First-principles data

Compound	Symmetry	Case	Method	Remark	Result
NiSi	No. 62	phosphorus substitutional on silicon	LAK + defect scattering theory	not checked against measurements	average residual resistivity per at.% over crystal directions, dilute limit 2.51 μΩ cm per at.%
TiSi2	No. 63	chlorine substitutional on silicon, Wyckoff 4c site of Si, shortest interatomic distance 2.38 Å (to Si)	LAK + defect scattering theory	not checked against measurements	average residual resistivity per at.% over crystal directions, dilute limit 19.5 μΩ cm per at.%
Mo	Im-3m	Cr on Mo's site	RPBE + defect scattering theory	-	specific residual resistivity (dilute limit) 0.144 μΩ cm per at.%
Nb	Im-3m	Ir on Nb's site	PBEsol + defect scattering theory	-	specific residual resistivity (dilute limit) 1.83 μΩ cm per at.%
PdSi	No. 62	carbon in an interstitial position	LAK + defect scattering theory	not checked against measurements	average residual resistivity per at.% over crystal directions, dilute limit 29.6 μΩ cm per at.%
Ni2Al3	No. 164	nickel-on-aluminum antisite, Wyckoff position 1a of Al	RPBE + defect scattering theory	not checked against measurements	average residual resistivity per at.% over crystal directions, dilute limit 17.5 μΩ cm per at.%
Al	Fm-3m	Pt on Al's site	RPBE + defect scattering theory	-	specific residual resistivity (dilute limit) 2.77 μΩ cm per at.%
Al3Li	No. 221	interstitial aluminum, displacing one Li atom from its lattice site	LAK + defect scattering theory	not checked against measurements; less reliable, as a host atom has left its site	specific residual resistivity (dilute limit) 4.53 μΩ cm per at.%